DFT results

With DFT (r2SCAN), we obtain for alpha-CuMoO4 a calculated least direct gap of 1.25 eV.